Relaxed structures from a DFT study of an O vacancy near the interface of HfO2/SiO2 on Si(001)

They can include metastable forms and reference structures, such as a clean host or a free molecule. Learned potentials proposed many of the starting structures, and made any amorphous part.

A periodic cell (H4Hf33O129Si122), relaxed in r2SCAN:
288
Lattice="10.8885 0 0 0 10.8885 0 1.0762 -0.3654 37.9438" pbc="T T T"
O 2.855 2.724 0.127
O 8.321 8.108 0.185
Si 9.466 9.263 0.247
Si 4.037 3.848 0.271
Si 1.593 1.727 0.402
Si 2.01 7.044 0.359
Si 4.109 9.384 0.403
Si 7.516 1.792 0.547
Si 7.206 6.964 0.484
Si 9.186 3.575 0.586
Si 0.248 8.143 1.526
Si 2.83 0.047 1.598
Si 5.68 2.775 1.636
Si 8.49 0.016 1.698
Si 3.035 5.459 1.704
Si 5.638 8.191 1.729
Si 0.105 2.762 1.838
Si 8.315 5.379 1.784
Si 4.276 1.374 2.962
Si 9.791 6.791 2.984
Si 1.535 9.526 2.985
Si 7.04 9.57 3.032
Si 6.932 4.097 3.145
Si 1.566 4.155 3.056
Si 4.348 6.8 3.115
Si 9.788 1.292 3.18
Si 5.635 0.024 4.371
Si 2.934 2.736 4.363
Si 8.354 2.702 4.429
Si 0.221 5.487 4.429
Si 2.918 8.186 4.374
Si 8.41 8.164 4.356
Si 5.651 5.463 4.521
Si 0.262 10.834 4.48
Si 1.612 1.37 5.777
Si 6.986 1.36 5.773
Si 4.256 4.079 5.791
Si 9.739 4.089 5.765
Si 1.574 6.843 5.773
Si 7.064 6.834 5.793
Si 4.29 9.54 5.753
Si 9.74 9.496 5.785
Si 8.367 -0.006 7.106
Si 0.22 2.726 7.123
Si 5.642 2.728 7.13
Si 2.916 5.47 7.127
Si 5.668 8.188 7.129
Si 2.957 0.016 7.151
Si 8.399 5.448 7.154
Si 0.211 8.158 7.155
Si 4.319 1.378 8.518
Si 9.722 1.359 8.47
Si 1.567 4.113 8.486
Si 7.004 4.082 8.491
Si 4.3 6.808 8.486
Si 9.749 6.806 8.531
Si 1.575 9.527 8.493
Si 7.033 9.545 8.499
Si 11.062 -0.021 9.826
Si 8.353 2.706 9.847
Si 2.96 2.783 9.834
Si 5.699 0.024 9.865
Si 5.654 5.445 9.858
Si 11.103 5.442 9.881
Si 2.956 8.179 9.853
Si 8.373 8.176 9.875
Si 1.567 1.38 11.073
Si 9.688 4.083 11.195
Si 1.59 6.82 11.217
Si 6.994 6.815 11.223
Si 4.357 9.536 11.197
Si 7.032 1.359 11.286
Si 4.322 4.105 11.272
Si 9.711 9.536 11.266
Si 2.971 0.086 12.406
Si 11.066 2.656 12.434
Si 2.97 5.516 12.607
Si 8.344 5.46 12.578
Si 5.684 8.182 12.633
Si 11.116 8.174 12.581
Si 8.335 -0.038 12.697
Si 5.683 2.729 12.66
Si 1.534 4.042 13.715
Si 1.673 9.608 13.753
Si 4.284 1.313 13.937
Si 9.791 1.326 13.931
Si 9.738 6.815 13.936
Si 7.017 4.121 14.036
Si 4.258 6.92 14.052
Si 7.006 9.484 14.158
Si 2.628 2.52 15.073
Si 10.943 5.184 15.08
Si 0.563 0.186 15.172
Si 8.734 2.968 15.195
Si 3.284 8.775 15.23
Si 5.1 10.402 15.247
Si 5.853 5.768 15.318
Si 8.246 7.848 15.463
O 1.573 1.392 15.618
O 9.85 4.085 15.687
O 7.065 6.766 15.773
H 0.845 5.811 16.162
O 3.055 3.338 16.412
O 8.185 2.187 16.524
H 5.375 -0.053 16.648
O 11.203 10.252 16.574
O 5.109 5.42 16.727
O 2.496 8.658 16.699
O 8.918 8.108 16.949
Si 1.289 9.368 17.547
O 6.471 3.555 17.881
Si 7.858 2.727 18.014
Si 2.588 3.391 17.96
O 10.029 5.925 17.994
O 1.064 3.987 18.081
Si 5.311 4.654 18.127
Si 9.788 7.516 18.195
O 11.23 8.251 18.233
O 9.218 3.486 18.509
O 2.677 1.907 18.572
O 3.824 4.219 18.642
Si 10.498 4.507 18.651
O 1.966 10.269 18.708
O 7.444 1.518 18.98
O 5.95 5.572 19.3
Si 2.067 0.774 19.533
O 9.003 7.766 19.623
O 0.564 1.294 19.893
O 6.66 10.089 19.987
O 10.724 4.757 20.223
Si 7.528 0.562 20.264
O 9.125 0.274 20.45
Si 6.382 5.194 20.817
O 2.93 0.601 20.884
Si 10.391 1.049 21.062
O 7.826 4.541 21.1
Si 9.191 8.008 21.22
Hf 5.99 8.816 21.314
O 5.278 4.165 21.45
O 6.369 6.672 21.513
O 10.36 8.967 21.598
O 7.07 1.225 21.655
O 3.251 5.773 21.675
Hf 9.722 4.486 21.836
O 10.034 2.435 21.907
O 4.145 8.244 21.91
O 7.848 8.585 22.048
O 9.309 6.592 22.059
O 2.841 3.161 22.184
Si 3.883 4.38 22.206
O 1.545 7.708 22.163
O 11.049 0.295 22.34
Si 3.008 7.196 22.389
O 5.389 10.287 22.583
Hf 3.137 1.046 22.801
Hf 0.683 9.24 23.138
O 11.291 4.848 23.161
Hf 7.579 6.644 23.323
O 2.575 9.967 23.299
Hf 6.57 0.86 23.541
O 4.895 1.97 23.588
O 1.583 1.832 23.748
O 6.471 5.025 23.834
O 3.837 4.618 23.864
Hf 10.43 1.554 23.958
O 8.402 1.988 24.01
O 8.858 4.874 23.951
O 3.341 7.215 24.064
O 5.883 7.623 24.066
Hf 4.432 9.205 24.135
Hf 1.838 3.845 24.184
O 11.455 7.824 24.674
O 10.628 10.615 24.731
Hf 10.415 6.032 24.767
O 8.738 7.463 24.763
O 6.21 10.159 24.899
Hf 7.501 3.611 25.016
Hf 5.039 5.932 25.001
O 3.708 0.352 25.062
O 10.987 3.095 25.258
O 1.362 5.486 25.51
O 6.574 1.682 25.551
Hf 4.533 2.214 25.726
O 2.711 3.028 25.906
O 5.589 4.023 25.928
Hf 2.151 7.327 26.032
O 3.698 8.791 26.039
O 6.712 6.287 26.373
O 3.761 6.035 26.522
O 8.597 9.82 26.52
O 9.712 5.99 26.636
Hf 8.265 7.64 26.748
Hf 6.805 -0.215 26.763
O 1.446 0.795 26.84
Hf 10.517 10.463 26.788
O 7.991 3.756 26.908
O 1.241 9.121 26.88
Hf 3.004 10.487 26.917
O 9.921 1.486 27.036
Hf 0.93 2.741 27.163
O 4.682 0.9 27.354
O 6.494 8.831 27.549
Hf 6.535 4.925 27.904
O 1.988 6.949 28.102
O 9.878 7.906 28.069
O 7.26 1.152 28.198
O 10.377 3.927 28.201
O 2.241 3.807 28.326
Hf 8.874 2.511 28.394
O 4.909 3.675 28.454
Hf 3.393 5.478 28.509
Hf 9.872 5.85 28.732
O 5.272 6.376 28.859
O 2.739 9.75 28.872
O 10.587 10.33 28.867
Hf 11.674 8.495 28.982
Hf 5.59 1.898 29.205
O 0.915 1.87 29.336
O 7.293 3.481 29.418
Hf 5.784 8.325 29.384
O 5.413 10.477 29.648
O 3.725 1.509 29.899
O 11.013 6.935 30.116
Hf 2.346 2.967 30.198
O 9.273 1.884 30.282
O 2.927 5.106 30.392
O 7.396 8.158 30.369
Hf 3.612 10.359 30.511
Hf 10.886 0.485 30.58
O 9.501 4.67 30.738
O 4.404 8.46 30.871
O 0.884 9.353 30.879
O 5.833 2.512 31.239
Hf 7.912 3.243 31.408
O 1.927 0.852 31.596
O 1.033 3.694 31.63
Si 10.554 4.505 31.944
Si 7.699 8.385 31.943
O 3.471 3.364 32.085
O 7.058 4.924 32.088
Hf 11.142 7.856 32.133
O 2.377 7.203 32.244
O 9.151 7.822 32.234
O 9.865 0.083 32.268
O 7.448 9.938 32.292
Si 4.81 2.591 32.513
Hf 2.491 5.176 32.46
O 7.785 1.691 32.624
O 11.217 5.805 32.624
O 3.193 9.827 32.68
O 6.477 7.584 32.756
Si 8.39 0.232 32.911
O 4.247 1.1 32.872
O 4.705 5.933 32.947
Hf 4.038 7.942 32.943
Si 2.73 0.464 32.981
O 9.743 3.583 33.049
Si 6.353 5.932 33.1
O 5.427 3.303 33.844
O 11.185 8.71 33.925
O 1.914 0.765 34.306
O 2.421 5.194 34.421
O 8.242 0.049 34.535
O 7.164 5.837 34.514
Si 9.967 3.427 34.712
O 3.398 7.616 34.803
O 11.492 2.871 35.053
O 8.773 2.496 35.238
O 9.246 7.457 35.242
O 3.473 2.528 35.321
O 9.619 4.901 35.266
Si 1.941 1.945 35.431
Si 5.1 2.785 35.371
Si 2.429 6.452 35.435
Si 10.743 8.132 35.356
Si 7.797 1.228 35.547
O 6.184 1.556 35.518
Si 8.472 6.051 35.469
O 11.811 6.976 35.732
O 5.431 3.796 36.609
O 10.796 9.22 36.594
O 1.85 1.261 36.899
O 2.866 5.886 36.898
O 8.152 0.773 37.047
O 7.86 5.98 36.973
H 5.836 9.591 37.137
H 10.748 3.635 37.201
O 4.104 7.883 37.868

A periodic cell (H4Hf33O129Si122, charge +2), relaxed in r2SCAN:
288
Lattice="10.8885 0 0 0 10.8885 0 1.0762 -0.3654 37.9438" pbc="T T T"
O 2.86 2.77 0.096
O 8.323 8.136 0.146
Si 4.038 3.893 0.29
Si 9.462 9.293 0.283
Si 1.598 1.785 0.426
Si 1.998 7.078 0.412
Si 4.09 9.414 0.406
Si 7.505 1.819 0.548
Si 7.196 7.009 0.483
Si 9.175 3.601 0.586
Si 2.821 0.084 1.601
Si 5.673 2.802 1.64
Si 0.234 8.174 1.561
Si 8.474 0.048 1.709
Si 3.031 5.489 1.733
Si 5.627 8.229 1.728
Si 8.301 5.413 1.773
Si 0.096 2.805 1.851
Si 4.265 1.406 2.968
Si 9.77 6.815 2.997
Si 1.528 9.566 2.998
Si 7.026 9.601 3.041
Si 6.925 4.13 3.143
Si 1.554 4.189 3.076
Si 4.347 6.837 3.127
Si 9.779 1.325 3.185
Si 5.621 0.055 4.377
Si 8.344 2.735 4.431
Si 2.922 2.763 4.372
Si 0.205 5.519 4.442
Si 2.91 8.22 4.38
Si 8.393 8.192 4.365
Si 0.25 -0.021 4.489
Si 5.645 5.491 4.526
Si 1.6 1.398 5.786
Si 6.974 1.392 5.773
Si 4.246 4.108 5.793
Si 9.725 4.116 5.772
Si 1.562 6.877 5.777
Si 7.051 6.861 5.801
Si 9.727 9.525 5.788
Si 4.279 9.57 5.76
Si 8.353 0.024 7.105
Si 0.206 2.753 7.128
Si 5.628 2.755 7.131
Si 2.903 5.498 7.125
Si 5.653 8.214 7.133
Si 2.943 0.042 7.157
Si 8.385 5.474 7.16
Si 11.086 8.187 7.158
Si 4.307 1.403 8.518
Si 9.707 1.385 8.472
Si 1.555 4.141 8.483
Si 6.989 4.107 8.493
Si 4.285 6.833 8.488
Si 9.737 6.834 8.532
Si 1.56 9.553 8.498
Si 7.02 9.572 8.495
Si 11.044 0.001 9.828
Si 8.336 2.73 9.847
Si 2.944 2.807 9.828
Si 5.686 0.045 9.863
Si 5.638 5.468 9.858
Si 11.091 5.467 9.878
Si 2.939 8.201 9.854
Si 8.359 8.204 9.87
Si 1.551 1.404 11.068
Si 9.674 4.11 11.187
Si 1.572 6.842 11.218
Si 6.981 6.844 11.215
Si 4.346 9.555 11.193
Si 7.018 1.378 11.283
Si 4.305 4.123 11.266
Si 9.692 9.56 11.268
Si 2.959 0.108 12.392
Si 11.043 2.676 12.426
Si 2.95 5.526 12.6
Si 8.336 5.495 12.566
Si 5.67 8.199 12.631
Si 11.095 8.195 12.58
Si 8.315 -0.018 12.702
Si 5.664 2.744 12.651
Si 1.509 4.056 13.708
Si 1.66 9.631 13.736
Si 4.269 1.324 13.93
Si 9.773 1.349 13.931
Si 9.721 6.84 13.946
Si 7.008 4.146 14.004
Si 4.243 6.923 14.04
Si 6.983 9.504 14.164
Si 2.608 2.526 15.05
Si 10.925 5.199 15.076
Si 0.551 0.207 15.155
Si 8.714 3.007 15.175
Si 3.26 8.768 15.201
Si 5.067 10.408 15.249
Si 5.848 5.774 15.297
Si 8.214 7.866 15.469
O 1.56 1.406 15.644
O 9.833 4.105 15.716
O 7.04 6.779 15.79
H 0.827 5.82 16.166
O 3.058 3.368 16.382
O 8.11 2.255 16.508
O 11.169 10.242 16.549
H 5.33 -0.05 16.656
O 5.133 5.379 16.721
O 2.443 8.597 16.661
O 8.859 8.109 16.991
Si 1.25 9.332 17.488
Si 2.587 3.402 17.916
Si 7.848 2.727 18.017
O 9.999 5.915 18.004
O 6.464 3.564 18.063
O 1.059 3.977 18.075
Si 5.288 4.669 18.137
Si 9.756 7.507 18.196
O 11.186 8.258 18.25
O 2.689 1.908 18.517
O 9.222 3.454 18.537
Si 10.491 4.492 18.609
O 1.964 10.235 18.64
O 3.8 4.228 18.651
O 7.498 1.463 18.95
O 5.867 5.642 19.328
Si 2.079 0.745 19.418
O 8.996 7.702 19.677
O 0.595 1.267 19.858
O 6.697 10.031 19.961
Si 7.582 0.497 20.208
O 10.716 4.739 20.201
O 9.169 0.164 20.415
O 2.974 0.541 20.763
Si 6.343 5.169 20.794
Si 10.422 0.971 21.001
O 7.783 4.5 21.06
Si 9.168 7.913 21.266
Hf 6.009 8.772 21.265
O 5.274 4.099 21.435
O 7.135 1.149 21.622
O 3.229 5.718 21.645
O 6.325 6.59 21.612
Hf 9.672 4.382 21.737
O 10.291 8.889 21.725
O 10.018 2.335 21.868
O 4.214 8.181 21.988
O 2.802 3.09 22.088
Si 3.847 4.302 22.109
O 9.295 6.497 22.129
O 1.609 7.748 22.054
O 7.804 8.485 22.092
O 11.108 0.229 22.286
Si 3.025 7.15 22.352
Hf 3.188 0.976 22.635
O 5.389 10.245 22.558
O 11.258 4.688 23.078
Hf 0.746 9.211 23.101
O 2.665 9.972 23.311
Hf 7.539 6.571 23.38
Hf 6.6 0.82 23.482
O 4.883 1.909 23.534
O 1.653 1.69 23.711
O 3.828 4.479 23.798
Hf 10.451 1.471 23.892
O 8.432 1.925 24.028
O 8.842 4.776 23.957
O 6.447 4.983 24.008
O 3.305 7.103 24.023
Hf 1.816 3.707 24.1
Hf 4.467 9.162 24.155
O 5.848 7.499 24.298
Hf 10.468 5.944 24.589
O 11.46 7.757 24.555
O 8.773 7.324 24.786
O 6.454 10.102 24.798
O 10.602 10.56 24.761
Hf 4.82 5.836 24.936
Hf 7.541 3.554 25.043
O 4.009 0.214 25.189
O 11.033 2.936 25.231
O 1.428 5.395 25.311
O 6.561 1.691 25.535
Hf 4.531 2.212 25.658
O 2.702 2.961 25.873
O 3.383 8.764 25.925
Hf 1.99 7.239 26.034
O 5.572 4.096 26.115
O 10.099 6.025 26.605
O 3.739 6.131 26.581
Hf 6.822 -0.18 26.695
Hf 8.711 7.527 26.803
O 8.578 9.652 26.803
Hf 10.567 10.438 26.809
O 1.594 0.568 26.947
O 8.017 3.831 26.91
O 0.872 8.797 26.977
Hf 3.344 10.435 27.036
O 9.97 1.434 27.099
Hf 1.001 2.563 27.161
O 7.122 6.542 27.213
O 4.644 1.154 27.411
O 5.544 9.437 27.497
Hf 6.437 4.797 28.01
O 1.628 6.544 28.039
O 10.478 3.821 28.111
O 7.224 1.213 28.199
O 2.241 3.68 28.332
Hf 8.886 2.543 28.393
Hf 3.4 5.353 28.537
O 9.807 7.538 28.525
O 4.849 3.724 28.682
Hf 10.687 5.746 28.796
O 2.805 9.486 28.843
O 5.162 6.382 28.921
O 10.549 10.234 28.941
Hf 0.835 8.538 29.076
Hf 5.512 1.717 29.318
Hf 5.553 8.4 29.308
O 0.896 1.822 29.398
O 7.466 3.738 29.412
O 5.295 10.595 29.845
O 3.598 1.449 29.896
O 7.281 8.296 30.126
O 9.255 1.919 30.27
Hf 2.313 2.957 30.282
O 2.721 5.135 30.349
O 11.459 6.958 30.28
Hf 10.873 0.487 30.636
O 9.81 4.743 30.643
Hf 3.412 10.334 30.603
O 4.369 8.502 30.9
O 1.089 9.472 30.922
O 5.91 2.535 31.219
Hf 8.015 3.288 31.439
O 1.928 0.925 31.677
Si 7.752 8.473 31.689
O 1.126 3.697 31.821
O 9.262 7.981 31.871
O 3.618 3.486 31.976
Si 10.662 4.573 32.007
O 7.15 4.984 32.025
O 7.51 10.01 32.124
Hf 11.238 7.92 32.211
O 9.889 0.158 32.321
O 2.459 7.273 32.352
Si 4.893 2.667 32.514
Hf 2.603 5.243 32.515
O 7.812 1.742 32.614
O 6.626 7.635 32.589
O 11.273 5.882 32.708
O 3.239 9.909 32.739
Si 8.378 0.264 32.906
O 4.264 1.211 32.891
O 4.799 6.033 32.906
O 9.713 3.672 33.012
Si 6.458 6.02 33.027
Hf 4.115 8.017 33.041
Si 2.77 0.554 33.058
O 5.466 3.392 33.845
O 11.162 8.817 33.946
O 1.934 0.811 34.365
O 2.519 5.245 34.444
O 8.141 0.048 34.502
O 7.209 5.93 34.455
Si 9.957 3.461 34.716
O 3.487 7.646 34.86
O 11.497 2.937 35.007
O 8.779 2.483 35.164
O 9.284 7.495 35.199
O 3.473 2.619 35.286
O 9.601 4.929 35.256
Si 5.105 2.863 35.385
Si 10.76 8.194 35.386
Si 7.771 1.249 35.541
O 6.169 1.614 35.495
Si 1.947 2.029 35.461
Si 8.484 6.111 35.469
Si 2.477 6.494 35.485
O 11.853 7.033 35.655
O 5.44 3.862 36.617
O 10.824 9.256 36.621
O 1.842 1.356 36.915
O 2.841 5.912 36.941
O 7.845 6.048 36.947
O 8.152 0.809 37.027
H 5.804 9.609 37.123
H 10.723 3.639 37.185
O 4.081 7.91 37.874

A periodic cell (H4Hf33O129Si122, charge +1, net moment 1 μB), relaxed in r2SCAN:
288
Lattice="10.8885 0 0 0 10.8885 0 1.0762 -0.3654 37.9438" pbc="T T T"
O 2.849 2.723 0.1
O 8.32 8.098 0.163
Si 4.031 3.846 0.271
Si 9.458 9.259 0.256
Si 1.589 1.729 0.404
Si 2.005 7.046 0.375
Si 4.103 9.379 0.4
Si 7.511 1.787 0.539
Si 7.203 6.962 0.491
Si 9.181 3.571 0.579
Si 0.243 8.145 1.535
Si 2.827 0.046 1.596
Si 5.676 2.771 1.63
Si 8.482 0.016 1.699
Si 3.033 5.457 1.709
Si 5.634 8.192 1.728
Si 0.101 2.765 1.836
Si 8.315 5.376 1.782
Si 4.273 1.373 2.96
Si 9.787 6.789 2.988
Si 1.533 9.53 2.989
Si 7.035 9.569 3.034
Si 6.93 4.095 3.141
Si 1.562 4.154 3.058
Si 4.348 6.8 3.116
Si 9.786 1.292 3.178
Si 5.633 0.026 4.372
Si 2.933 2.737 4.363
Si 8.353 2.703 4.428
Si 0.22 5.489 4.431
Si 2.918 8.187 4.375
Si 8.408 8.165 4.358
Si 5.653 5.463 4.52
Si 0.26 10.838 4.482
Si 1.612 1.373 5.779
Si 6.985 1.362 5.773
Si 4.256 4.081 5.791
Si 9.738 4.09 5.765
Si 1.574 6.846 5.774
Si 7.063 6.835 5.794
Si 4.29 9.542 5.754
Si 9.739 9.499 5.785
Si 8.368 -0.002 7.107
Si 0.221 2.731 7.125
Si 5.643 2.732 7.13
Si 2.918 5.473 7.127
Si 5.669 8.192 7.13
Si 2.958 0.02 7.152
Si 8.4 5.452 7.155
Si 0.212 8.162 7.156
Si 4.322 1.382 8.518
Si 9.724 1.364 8.47
Si 1.569 4.118 8.488
Si 7.006 4.086 8.492
Si 4.302 6.812 8.487
Si 9.752 6.811 8.532
Si 1.577 9.532 8.493
Si 7.035 9.549 8.5
Si 11.066 -0.015 9.826
Si 8.357 2.713 9.847
Si 2.965 2.789 9.834
Si 5.703 0.03 9.867
Si 11.108 5.449 9.883
Si 5.658 5.451 9.858
Si 2.96 8.185 9.853
Si 8.377 8.182 9.877
Si 1.572 1.385 11.073
Si 9.693 4.09 11.195
Si 1.595 6.828 11.219
Si 6.998 6.821 11.224
Si 4.362 9.542 11.198
Si 7.038 1.366 11.286
Si 4.328 4.111 11.272
Si 9.717 9.544 11.267
Si 2.976 0.092 12.407
Si 11.074 2.664 12.434
Si 2.977 5.524 12.607
Si 8.35 5.468 12.579
Si 5.691 8.191 12.633
Si 11.123 8.184 12.583
Si 8.343 -0.028 12.698
Si 5.69 2.738 12.66
Si 1.542 4.05 13.714
Si 1.679 9.617 13.761
Si 4.293 1.32 13.934
Si 9.801 1.335 13.934
Si 9.746 6.823 13.935
Si 7.025 4.129 14.039
Si 4.265 6.929 14.053
Si 7.015 9.493 14.157
Si 2.641 2.529 15.069
Si 10.952 5.193 15.077
Si 0.575 0.202 15.178
Si 8.748 2.982 15.194
Si 3.294 8.785 15.232
Si 5.109 10.411 15.248
Si 5.866 5.783 15.317
Si 8.255 7.859 15.46
O 1.585 1.409 15.632
O 9.861 4.097 15.701
O 7.077 6.778 15.784
H 0.854 5.821 16.161
O 3.083 3.35 16.409
O 8.205 2.204 16.533
H 5.382 -0.044 16.65
O 11.219 10.273 16.59
O 5.126 5.441 16.736
O 2.512 8.671 16.71
O 8.928 8.119 16.954
Si 1.305 9.382 17.549
O 6.507 3.591 17.904
Si 7.885 2.75 18.015
Si 2.618 3.403 17.952
O 10.049 5.939 18.006
O 1.094 3.998 18.09
Si 5.33 4.675 18.128
Si 9.806 7.532 18.19
O 11.242 8.271 18.25
O 9.248 3.497 18.532
O 2.707 1.92 18.574
Si 10.528 4.52 18.642
O 3.85 4.227 18.651
O 1.982 10.276 18.726
O 7.466 1.553 18.997
O 5.955 5.592 19.32
Si 2.087 0.79 19.524
O 9.021 7.773 19.632
O 0.586 1.322 19.891
O 6.685 10.119 19.999
O 10.755 4.772 20.223
Si 7.551 0.594 20.271
O 9.143 0.297 20.475
Si 6.392 5.208 20.826
O 2.942 0.632 20.892
Si 10.42 1.071 21.057
O 7.844 4.58 21.14
Si 9.212 8.021 21.221
Hf 6.014 8.834 21.301
O 5.304 4.173 21.481
O 6.364 6.681 21.542
O 10.366 8.991 21.617
O 7.085 1.253 21.668
O 3.28 5.793 21.694
Hf 9.757 4.511 21.823
O 10.059 2.453 21.919
O 4.178 8.268 21.968
O 9.342 6.612 22.081
O 7.858 8.585 22.05
O 2.857 3.191 22.219
Si 3.91 4.402 22.23
O 1.574 7.736 22.167
O 11.091 0.32 22.335
Si 3.03 7.213 22.405
O 5.427 10.296 22.591
Hf 3.145 1.068 22.799
Hf 0.703 9.262 23.135
O 11.312 4.87 23.181
Hf 7.594 6.644 23.31
O 2.598 9.992 23.317
Hf 6.586 0.884 23.543
O 4.906 1.982 23.615
O 1.601 1.853 23.768
Hf 10.448 1.579 23.941
O 3.865 4.644 23.891
O 6.492 5.036 23.881
O 8.418 2.01 24.025
O 8.877 4.891 23.973
O 3.353 7.225 24.085
O 5.912 7.626 24.117
Hf 4.455 9.216 24.131
Hf 1.863 3.86 24.196
O 11.465 7.827 24.671
O 10.638 10.637 24.725
Hf 10.43 6.035 24.782
O 8.749 7.483 24.765
O 6.221 10.18 24.911
Hf 7.537 3.628 25.03
Hf 5.06 5.957 25.029
O 3.715 0.373 25.094
O 11 3.114 25.264
O 1.364 5.493 25.542
O 6.59 1.707 25.575
Hf 4.547 2.199 25.756
O 2.734 3.04 25.924
O 5.618 4.051 25.981
Hf 2.156 7.342 26.021
O 3.696 8.803 26.045
O 3.775 6.057 26.545
O 6.751 6.302 26.475
O 8.62 9.811 26.516
O 9.694 6.028 26.671
Hf 8.29 7.669 26.714
Hf 6.817 -0.209 26.77
O 1.46 0.803 26.848
Hf 10.531 10.506 26.775
O 8.012 3.784 26.935
O 1.21 9.116 26.891
Hf 3.014 10.485 26.93
O 9.926 1.517 27.035
Hf 0.943 2.75 27.159
O 4.72 0.842 27.366
O 6.502 8.847 27.569
Hf 6.433 4.8 27.889
O 1.949 6.945 28.089
O 7.283 1.146 28.222
O 10.402 3.942 28.212
O 9.786 7.875 28.184
O 2.228 3.83 28.336
Hf 8.882 2.52 28.409
O 4.881 3.573 28.413
Hf 3.345 5.505 28.522
Hf 9.95 5.836 28.806
O 5.277 6.331 28.869
O 2.735 9.724 28.879
O 10.574 10.336 28.859
Hf 11.655 8.513 28.985
Hf 5.583 1.81 29.243
O 0.909 1.874 29.334
O 7.291 3.514 29.412
Hf 5.74 8.309 29.382
O 5.406 10.484 29.692
O 3.693 1.481 29.881
O 11.109 6.882 30.107
Hf 2.343 2.967 30.203
O 9.275 1.912 30.292
O 7.363 8.066 30.332
O 2.948 5.098 30.404
Hf 3.58 10.347 30.536
Hf 10.88 0.488 30.586
O 9.5 4.707 30.724
O 4.383 8.45 30.87
O 11.756 9.345 30.874
O 5.812 2.51 31.231
Hf 7.9 3.236 31.426
O 1.913 0.837 31.596
O 1.018 3.702 31.615
Si 10.544 4.513 31.945
Si 7.701 8.342 31.902
O 3.452 3.342 32.089
O 7.049 4.918 32.082
O 9.167 7.793 32.157
Hf 11.16 7.855 32.167
O 7.466 9.904 32.221
O 9.855 0.086 32.26
O 2.376 7.193 32.259
Si 4.797 2.575 32.518
Hf 2.49 5.166 32.482
O 7.754 1.658 32.587
O 11.21 5.802 32.638
O 6.488 7.568 32.747
O 3.167 9.81 32.679
O 4.237 1.074 32.845
Si 8.37 0.205 32.892
O 4.7 5.928 32.949
Si 2.715 0.452 32.99
O 9.711 3.581 33.021
Hf 4.035 7.932 32.971
Si 6.349 5.92 33.107
O 5.421 3.287 33.838
O 11.157 8.719 33.928
O 1.899 0.753 34.309
O 2.424 5.189 34.429
O 8.194 0.019 34.507
O 7.153 5.82 34.515
Si 9.948 3.41 34.7
O 3.39 7.607 34.81
O 11.479 2.863 35.018
O 8.754 2.463 35.186
O 9.599 4.883 35.248
O 9.233 7.442 35.22
O 3.46 2.521 35.293
Si 1.928 1.942 35.433
Si 5.088 2.775 35.377
Si 10.722 8.127 35.368
Si 7.777 1.203 35.537
O 6.166 1.539 35.506
Si 8.46 6.039 35.476
Si 2.418 6.443 35.455
O 11.795 6.966 35.703
O 5.425 3.793 36.599
O 10.788 9.214 36.593
O 1.838 1.266 36.896
O 2.845 5.884 36.91
O 8.156 0.764 37.03
O 7.855 5.972 36.974
H 5.825 9.584 37.129
H 10.737 3.623 37.187
O 4.099 7.876 37.859
